DFT results

1. diamond cubic Si (Fd-3m), Co on Si's site, neutral, 1 unpaired electron, 1e20 defects/cm³: HSE06 (partly with r²SCAN force constants) + T-matrix and Boltzmann transport (remark: the same calculation in r2SCAN missed its lab check; leaves out scattering by the defect's spin or reorientation; rough, as its electronic state depends on the k-points) mean defect scattering rate of 1 THz phonons 4.1 ns⁻¹, mean defect scattering rate of 1.5 THz phonons 51 ns⁻¹, mean defect scattering rate of 2 THz phonons 660 ns⁻¹, mean defect scattering rate of 3 THz phonons 170 ns⁻¹, mean defect scattering rate of 4 THz phonons 160 ns⁻¹, mean defect scattering rate of 6 THz phonons 130 ns⁻¹
2. 3C-silicon carbide (F-43m, No. 216), As in an interstitial position (As_i), charge +5, no free-carrier scattering, 1e20 defects/cm³: r²SCAN + T-matrix and Boltzmann transport (remark: this method missed its lab check on dopants that give free carriers; the defect's scattering is probably a little low) mean defect scattering rate of 2 THz phonons 0.59 ns⁻¹, mean defect scattering rate of 3 THz phonons 3.4 ns⁻¹, mean defect scattering rate of 4 THz phonons 14 ns⁻¹, mean defect scattering rate of 6 THz phonons 190 ns⁻¹, mean defect scattering rate of 8 THz phonons 240 ns⁻¹, mean defect scattering rate of 12 THz phonons 260 ns⁻¹
3. C (Fd-3m), interstitial H, charge -1, no free-carrier scattering, 1e20 defects/cm³: HSE06 (partly with r²SCAN force constants) + T-matrix and Boltzmann transport (remark: the same calculation in r2SCAN missed its lab check on dopants that give free carriers; from a small supercell, whose images affect the defect strongly) mean defect scattering rate of 4 THz phonons 0.15 ns⁻¹, mean defect scattering rate of 6 THz phonons 0.83 ns⁻¹, mean defect scattering rate of 8 THz phonons 3.0 ns⁻¹, mean defect scattering rate of 12 THz phonons 24 ns⁻¹, mean defect scattering rate of 16 THz phonons 94 ns⁻¹, mean defect scattering rate of 24 THz phonons 59 ns⁻¹
4. monoclinic gallium(III) oxide, Ca atom occupying a Ga lattice site (CaGa), octahedral Ga site, charge -1, no free-carrier scattering, 1e20 defects/cm³: HSE06 (partly with r²SCAN force constants) + T-matrix and Boltzmann transport (remark: the same calculation in r2SCAN missed its lab check on dopants that give free carriers; the defect's scattering is probably a little low; the longest shear waves are probably too slow) mean defect scattering rate of 1 THz phonons 0.21 ns⁻¹
5. cubic boron arsenide, F in an interstitial position (F_i), charge -1, no free-carrier scattering, 1e20 defects/cm³: PBEsol (partly with r²SCAN force constants) + T-matrix and Boltzmann transport (remark: the same calculation in r2SCAN missed its lab check on dopants that give free carriers) mean defect scattering rate of 1.5 THz phonons 0.18 ns⁻¹, mean defect scattering rate of 2 THz phonons 0.62 ns⁻¹, mean defect scattering rate of 3 THz phonons 4.5 ns⁻¹, mean defect scattering rate of 4 THz phonons 25 ns⁻¹, mean defect scattering rate of 6 THz phonons 20 ns⁻¹, mean defect scattering rate of 8 THz phonons 21 ns⁻¹
6. β-silicon nitride (P6_3/m, No. 176), Sb atom occupying a Si lattice site (SbSi), charge -1, Sb relaxed off the site, like an interstitial beside a vacancy, no free-carrier scattering, 1e20 defects/cm³: PBEsol (partly with r²SCAN force constants) + T-matrix and Boltzmann transport (remark: the same calculation in r2SCAN missed its lab check on dopants that give free carriers; the defect's scattering is probably a little low; this method makes the pure crystal's conductivity far too high) mean defect scattering rate of 2 THz phonons 5.1 ns⁻¹, mean defect scattering rate of 3 THz phonons 200 ns⁻¹, mean defect scattering rate of 4 THz phonons 130 ns⁻¹, mean defect scattering rate of 6 THz phonons 150 ns⁻¹, mean defect scattering rate of 8 THz phonons 190 ns⁻¹, mean defect scattering rate of 12 THz phonons 150 ns⁻¹
7. diamond-cubic germanium, H in an interstitial position (H_i), charge -1, no free-carrier scattering, 1e20 defects/cm³: r²SCAN + T-matrix and Boltzmann transport (remark: this method missed its lab check on dopants that give free carriers) mean defect scattering rate of 0.5 THz phonons 0.019 ns⁻¹, mean defect scattering rate of 1 THz phonons 0.38 ns⁻¹, mean defect scattering rate of 1.5 THz phonons 4.4 ns⁻¹, mean defect scattering rate of 2 THz phonons 42 ns⁻¹, mean defect scattering rate of 3 THz phonons 25 ns⁻¹, mean defect scattering rate of 4 THz phonons 15 ns⁻¹
8. baddeleyite-type hafnia, Be atom occupying a Hf lattice site (BeHf), charge -2, Be relaxed off the site, like an interstitial beside a vacancy, no free-carrier scattering, 1e20 defects/cm³: PBEsol (partly with r²SCAN force constants) + T-matrix and Boltzmann transport (remark: the same calculation in r2SCAN missed its lab check on dopants that give free carriers; the defect's scattering is probably a little low; the host's anharmonic force constants fit less well than usual) mean defect scattering rate of 1.5 THz phonons 13 ns⁻¹, mean defect scattering rate of 2 THz phonons 42 ns⁻¹, mean defect scattering rate of 3 THz phonons 75 ns⁻¹, mean defect scattering rate of 4 THz phonons 82 ns⁻¹, mean defect scattering rate of 6 THz phonons 97 ns⁻¹, mean defect scattering rate of 8 THz phonons 90 ns⁻¹
9. cubic aluminum arsenide, S atom occupying an As lattice site (SAs), charge +1, no free-carrier scattering, 1e20 defects/cm³: HSE06 (partly with r²SCAN force constants) + T-matrix and Boltzmann transport (remark: the same calculation in r2SCAN missed its lab check on dopants that give free carriers; the defect's scattering is probably a little low) mean defect scattering rate of 0.5 THz phonons 0.0054 ns⁻¹, mean defect scattering rate of 1 THz phonons 0.091 ns⁻¹, mean defect scattering rate of 1.5 THz phonons 0.52 ns⁻¹, mean defect scattering rate of 2 THz phonons 2.2 ns⁻¹, mean defect scattering rate of 3 THz phonons 23 ns⁻¹, mean defect scattering rate of 4 THz phonons 50 ns⁻¹
10. MgO (magnesia) (Fm-3m, No. 225), Na atom occupying a Mg lattice site (NaMg), charge -1, no free-carrier scattering, 1e20 defects/cm³: PBEsol (partly with r²SCAN force constants) + T-matrix and Boltzmann transport (remark: the same calculation in r2SCAN missed its lab check on dopants that give free carriers; the defect's scattering is probably a little low) mean defect scattering rate of 2 THz phonons 0.045 ns⁻¹, mean defect scattering rate of 3 THz phonons 0.25 ns⁻¹, mean defect scattering rate of 4 THz phonons 0.81 ns⁻¹, mean defect scattering rate of 6 THz phonons 4.9 ns⁻¹, mean defect scattering rate of 8 THz phonons 41 ns⁻¹, mean defect scattering rate of 12 THz phonons 82 ns⁻¹
11. α-Al2O3 (R-3c), Nb on Al's site, charge -1, 3 unpaired electrons, no free-carrier scattering, 1e20 defects/cm³: r²SCAN + T-matrix and Boltzmann transport (remark: this method missed its lab check on dopants that give free carriers; the defect's scattering is probably a little low; leaves out scattering by the defect's spin or reorientation) mean defect scattering rate of 2 THz phonons 1.4 ns⁻¹, mean defect scattering rate of 3 THz phonons 10 ns⁻¹, mean defect scattering rate of 4 THz phonons 72 ns⁻¹, mean defect scattering rate of 6 THz phonons 230 ns⁻¹, mean defect scattering rate of 8 THz phonons 150 ns⁻¹, mean defect scattering rate of 12 THz phonons 160 ns⁻¹
12. zinc blende indium(III) arsenide, C atom occupying an In lattice site (CIn), charge +1, no free-carrier scattering, 1e20 defects/cm³: r²SCAN + T-matrix and Boltzmann transport (remark: this method missed its lab check on dopants that give free carriers; the defect's scattering is probably a little low; the host's gap nearly or wholly closes in this functional) mean defect scattering rate of 0.5 THz phonons 0.099 ns⁻¹, mean defect scattering rate of 1 THz phonons 3.7 ns⁻¹, mean defect scattering rate of 1.5 THz phonons 43 ns⁻¹, mean defect scattering rate of 2 THz phonons 74 ns⁻¹
13. zinc blende boron nitride, As atom occupying a B lattice site (AsB), charge +2, no free-carrier scattering, 1e20 defects/cm³: r²SCAN + T-matrix and Boltzmann transport (remark: this method missed its lab check on dopants that give free carriers; the defect's scattering is probably a little low) mean defect scattering rate of 3 THz phonons 0.79 ns⁻¹, mean defect scattering rate of 4 THz phonons 3.2 ns⁻¹, mean defect scattering rate of 6 THz phonons 43 ns⁻¹, mean defect scattering rate of 8 THz phonons 530 ns⁻¹, mean defect scattering rate of 12 THz phonons 110 ns⁻¹, mean defect scattering rate of 16 THz phonons 87 ns⁻¹
14. zinc blende gallium(III) arsenide (F-43m, No. 216), B atom occupying an As lattice site (BAs), charge -2, no free-carrier scattering, 1e20 defects/cm³: PBEsol (partly with r²SCAN force constants) + T-matrix and Boltzmann transport (remark: the same calculation in r2SCAN missed its lab check on dopants that give free carriers; the defect's scattering is probably a little low) mean defect scattering rate of 0.5 THz phonons 0.016 ns⁻¹, mean defect scattering rate of 1 THz phonons 0.30 ns⁻¹, mean defect scattering rate of 1.5 THz phonons 2.6 ns⁻¹, mean defect scattering rate of 2 THz phonons 17 ns⁻¹, mean defect scattering rate of 3 THz phonons 61 ns⁻¹, mean defect scattering rate of 4 THz phonons 16 ns⁻¹
15. wurtzite ZnO (P63mc), Mg on Zn's site, neutral, 1e20 defects/cm³: r²SCAN + T-matrix and Boltzmann transport (remark: this method missed its lab check; the longest shear waves are probably too slow) mean defect scattering rate of 0.5 THz phonons 0.0070 ns⁻¹, mean defect scattering rate of 1 THz phonons 0.094 ns⁻¹
16. rutile SnO2 (P42/mnm), Ca on Sn's site, charge -2, no free-carrier scattering, 1e20 defects/cm³: HSE06 (partly with r²SCAN force constants) + T-matrix and Boltzmann transport (remark: the same calculation in r2SCAN missed its lab check on dopants that give free carriers; the defect's scattering is probably a little low) mean defect scattering rate of 1.5 THz phonons 0.80 ns⁻¹, mean defect scattering rate of 2 THz phonons 2.3 ns⁻¹, mean defect scattering rate of 3 THz phonons 16 ns⁻¹, mean defect scattering rate of 4 THz phonons 49 ns⁻¹, mean defect scattering rate of 6 THz phonons 110 ns⁻¹, mean defect scattering rate of 8 THz phonons 96 ns⁻¹
17. zinc-blende InP (F-43m), Re on In's site, neutral, 1e20 defects/cm³: PBEsol (partly with r²SCAN force constants) + T-matrix and Boltzmann transport (remark: the same calculation in r2SCAN missed its lab check; from a small supercell, whose images affect the defect strongly) mean defect scattering rate of 0.5 THz phonons 0.023 ns⁻¹, mean defect scattering rate of 1 THz phonons 0.59 ns⁻¹, mean defect scattering rate of 1.5 THz phonons 19 ns⁻¹, mean defect scattering rate of 2 THz phonons 49 ns⁻¹, mean defect scattering rate of 3 THz phonons 4.6 ns⁻¹
18. zinc blende Ge0.5Si0.5, vanadium atom occupying a Ge lattice site, ordered model, charge -1, 2 unpaired electrons, no free-carrier scattering, 1e20 defects/cm³: r²SCAN + T-matrix and Boltzmann transport (remark: this method missed its lab check on dopants that give free carriers; leaves out scattering by the defect's spin or reorientation; the real, disordered material conducts heat much less well) mean defect scattering rate of 0.5 THz phonons 0.031 ns⁻¹, mean defect scattering rate of 1 THz phonons 0.53 ns⁻¹, mean defect scattering rate of 1.5 THz phonons 3.2 ns⁻¹, mean defect scattering rate of 2 THz phonons 15 ns⁻¹, mean defect scattering rate of 3 THz phonons 94 ns⁻¹, mean defect scattering rate of 4 THz phonons 52 ns⁻¹
19. cubic boron phosphide, Ti atom occupying a B lattice site (TiB), charge +1, Ti relaxed off the site, no free-carrier scattering, 1e20 defects/cm³: HSE06 (partly with r²SCAN force constants) + T-matrix and Boltzmann transport (remark: the same calculation in r2SCAN missed its lab check on dopants that give free carriers; from a small supercell, whose images affect the defect strongly) mean defect scattering rate of 1.5 THz phonons 0.19 ns⁻¹, mean defect scattering rate of 2 THz phonons 0.65 ns⁻¹, mean defect scattering rate of 3 THz phonons 4.4 ns⁻¹, mean defect scattering rate of 4 THz phonons 34 ns⁻¹, mean defect scattering rate of 6 THz phonons 190 ns⁻¹, mean defect scattering rate of 8 THz phonons 170 ns⁻¹
20. bixbyite indium(III) oxide, P atom occupying an O lattice site (PO), charge +5, P relaxed off the site, like an interstitial beside a vacancy, no free-carrier scattering, 1e20 defects/cm³: HSE06 (partly with r²SCAN force constants) + T-matrix and Boltzmann transport (remark: the same calculation in r2SCAN missed its lab check on dopants that give free carriers; the defect's scattering is probably a little low; rough, as an atom is too loosely held to be harmonic) mean defect scattering rate of 0.5 THz phonons 2.6 ns⁻¹, mean defect scattering rate of 1 THz phonons 240 ns⁻¹, mean defect scattering rate of 1.5 THz phonons 240 ns⁻¹, mean defect scattering rate of 2 THz phonons 150 ns⁻¹, mean defect scattering rate of 3 THz phonons 210 ns⁻¹, mean defect scattering rate of 4 THz phonons 180 ns⁻¹
21. ZnInGaO4 (indium gallium zinc oxide) (R3m, No. 160), Au atom occupying a Ga lattice site (AuGa), ordered model, neutral, 1e20 defects/cm³: r²SCAN + T-matrix and Boltzmann transport (remark: this method missed its lab check; the real, disordered material conducts heat much less well) mean defect scattering rate of 0.5 THz phonons 0.041 ns⁻¹, mean defect scattering rate of 1 THz phonons 0.96 ns⁻¹, mean defect scattering rate of 1.5 THz phonons 42 ns⁻¹, mean defect scattering rate of 2 THz phonons 51 ns⁻¹, mean defect scattering rate of 3 THz phonons 60 ns⁻¹, mean defect scattering rate of 4 THz phonons 67 ns⁻¹
22. B3 aluminum antimonide, C atom occupying an Al lattice site (CAl), charge +1, no free-carrier scattering, 1e20 defects/cm³: PBEsol (partly with r²SCAN force constants) + T-matrix and Boltzmann transport (remark: the same calculation in r2SCAN missed its lab check on dopants that give free carriers; the defect's scattering is probably a little low) mean defect scattering rate of 0.5 THz phonons 0.027 ns⁻¹, mean defect scattering rate of 1 THz phonons 0.88 ns⁻¹, mean defect scattering rate of 1.5 THz phonons 27 ns⁻¹, mean defect scattering rate of 2 THz phonons 93 ns⁻¹, mean defect scattering rate of 3 THz phonons 79 ns⁻¹